GGA-PBE predicts that a ZrPtGe2(010) slab (Pmn2_1) (18.6 Å slab) has a work function of 3.7 eV.
GGA-PBEsol gives a neutral Hf vacancy in a sheet of HfS2 (36-atom cell) a work function of 6.3 eV.
GGA-PBEsol gives a TaNbCN(100) slab (Imm2) (6.0 Å slab) a work function of 3.9 eV.
r²SCAN gives a W2GeSi3(010) slab (Amm2) (6.9 Å slab) a work function of 4.3 eV.